compound; symmetry; case; functional; magnetic moment [μB/atom]
CrZrHfN3; P3m1; on the lattice of CrTiHfN3; GGA-PBEsol; 0.0